Simulation summary

1. rock-salt ZrN, manganese replacing zirconium: RPBE (remark: not checked against measurements) isotropic principal value of the elastic dipole (positive if it expands the crystal) -2.8 eV
2. cubic BAs in F-43m, cobalt replacing boron, lowest-energy configuration for each charge state: HSE (remark: not checked against measurements) isotropic principal value of the elastic dipole (positive if it expands the crystal) (charge -1, Fermi level at the valence band top) 11.8 eV
3. B1 TiC, copper replacing titanium: RPBE (remark: not checked against measurements) isotropic principal value of the elastic dipole (positive if it expands the crystal) -0.6 eV
4. Si, magnesium at an interstitial site, lowest-energy configuration for each charge state: HSE isotropic principal value of the elastic dipole (positive if it expands the crystal) (charge +2, Fermi level at the valence band top) 8.4 eV
5. zinc-blende GaP in F-43m, interstitial Mg, in the lowest form on its migration path: HSE (remark: not checked against measurements) isotropic principal value of the elastic dipole (positive if it expands the crystal) (charge +2, Fermi level at the valence band top) 10.7 eV
6. W in Im-3m, Co on W's site: GGA-PBEsol (remark: this method missed its lab check) isotropic principal value of the elastic dipole (positive if it expands the crystal) -7.9 eV
7. MgO in Fm-3m, Fe on Mg's site, in its lowest form at each charge: DD-r²SCAN (remark: the supercell may bias an open shell's anisotropy; not checked against measurements) isotropic principal value of the elastic dipole (positive if it expands the crystal) (charge -1, Fermi level at the valence band top) 5.7 eV
8. Ni, substitutional chromium atom: GGA-PBEsol (remark: the same calculation in RPBE missed its lab check) isotropic principal value of the elastic dipole (positive if it expands the crystal) 0.6 eV
9. Ta in Im-3m, substitutional vanadium atom: GGA-PBEsol (remark: this method missed its lab check) isotropic principal value of the elastic dipole (positive if it expands the crystal) -5.4 eV
10. Ge, chromium at an interstitial site, minimum-energy geometry along the jump path: r²SCAN (remark: this method missed its lab check) isotropic principal value of the elastic dipole (positive if it expands the crystal) (charge +1, Fermi level at the valence band top) 6.1 eV
11. Al in Fm-3m, interstitial H, in the lowest form on its migration path: r²SCAN (remark: a rival form or path lies close; the same calculation in PBEsol missed its lab check) isotropic principal value of the elastic dipole (positive if it expands the crystal) 2.5 eV
12. Pt in Fm-3m, Co on Pt's site: RPBE (remark: the same calculation in PBEsol missed its lab check) isotropic principal value of the elastic dipole (positive if it expands the crystal) -4.8 eV
13. fluorite-type CoSi2 in Fm-3m, cadmium replacing cobalt: RPBE (remark: not checked against measurements) isotropic principal value of the elastic dipole (positive if it expands the crystal) 18.5 eV
14. B1 TaC, scandium replacing tantalum: RPBE (remark: not checked against measurements) isotropic principal value of the elastic dipole (positive if it expands the crystal) 2.6 eV
15. fcc Ir in Fm-3m, Li on Ir's site: r²SCAN (remark: the same calculation in PBEsol missed its lab check) isotropic principal value of the elastic dipole (positive if it expands the crystal) -6.2 eV
16. Au in Fm-3m, Mg on Au's site: GGA-PBEsol (remark: this method missed its lab check) isotropic principal value of the elastic dipole (positive if it expands the crystal) -0.4 eV
17. fluorite-type NiSi2, antimony replacing nickel: r²SCAN (remark: not checked against measurements) isotropic principal value of the elastic dipole (positive if it expands the crystal) 28.9 eV
18. B2 RuAl in Pm-3m, Ag on Ru's site: r²SCAN (remark: not checked against measurements) isotropic principal value of the elastic dipole (positive if it expands the crystal) 5.0 eV
19. GaAs, titanium at an interstitial site, minimum-energy geometry along the jump path: GGA-PBEsol (remark: the same calculation in r2SCAN missed its lab check) isotropic principal value of the elastic dipole (positive if it expands the crystal) (charge +1, Fermi level at the valence band top) 5.1 eV
20. Cu in Fm-3m, interstitial H, in the lowest form on its migration path: GGA-PBEsol (remark: this method missed its lab check) isotropic principal value of the elastic dipole (positive if it expands the crystal) 2.7 eV
21. TiN, oxygen at an interstitial site, minimum-energy geometry along the jump path: GGA-PBEsol (remark: not checked against measurements) isotropic principal value of the elastic dipole (positive if it expands the crystal) 21.0 eV
22. Rh, substitutional hafnium atom: GGA-PBEsol (remark: this method missed its lab check) isotropic principal value of the elastic dipole (positive if it expands the crystal) 10.2 eV
23. zinc-blende Si0.5Ge0.5, sulfur replacing silicon, ordered alloy, lowest-energy configuration for each charge state: DD-r²SCAN (remark: not checked against measurements) isotropic principal value of the elastic dipole (positive if it expands the crystal) (charge +2, Fermi level at the valence band top) 2.4 eV
24. C in Fd-3m, substitutional tin atom, lowest-energy configuration for each charge state: DD-r²SCAN isotropic principal value of the elastic dipole (positive if it expands the crystal) (charge 0) 49.1 eV
25. B2 NiAl in Pm-3m, Si on Al's site: RPBE (remark: not checked against measurements) isotropic principal value of the elastic dipole (positive if it expands the crystal) -2.1 eV
26. 3C-SiC in F-43m, interstitial Zn, in the lowest form on its migration path: GGA-PBEsol (remark: not checked against measurements) isotropic principal value of the elastic dipole (positive if it expands the crystal) (charge +2, Fermi level at the valence band top) 17.1 eV
27. zinc-blende ZnS, germanium replacing zinc, lowest-energy configuration for each charge state: DD-r²SCAN (remark: not checked against measurements) isotropic principal value of the elastic dipole (positive if it expands the crystal) (charge +1, Fermi level at the valence band top) 5.1 eV